DFT results

When InBP2 [R3m] is calculated with PET-MAD-S 1.6 (machine-learned potential), the bulk modulus is 88 GPa. When the O2Zr (1 0 0) surface [Pca2_1, #29] (7.9 Å slab) is calculated with PBEsol, the ionization potential is 7.34 eV. We ran PBE+D3(BJ) on P substituting for S in In4SSe2Te [P3m1, #156] (1 of 4 replaced) (remark: doubtful: the moment doesn't fit the electron count, so bands are partly filled on this k-mesh) and found that its computed gap between filled and empty levels is 0.000 eV. We ran vdW-DF-cx on the Si-I (0 0 1) surface (d_slab = 8.2 Å, hydrogen termination) and found that its ionization potential is 5.20 eV. When orthorhombic PdSe2 is calculated with optB88-vdW (remark: doubtful: the average over energy may be far from the value at the Fermi level itself, and can even change the other way), the density of states within about 0.4 eV of the Fermi level is 0.588 states/eV per atom. We ran PBEsol on the Cd2MgS4Zn (0 1 0) surface [Cm, #8] (4.0 Å slab) and found that its computed band gap is 2.78 eV. When the CdTe2Zn (1 1 0) surface [I-42d, #122] (8.9 Å slab) is calculated with HSE06@PBE, the computed band gap is 2.37 eV. We ran PBE on a (110) slab of InLiO (~9 Å thick, indexed on the ordered crystal's axes) and found that its density of states within about 0.2 eV of the Fermi level is 0.163 states/eV per atom.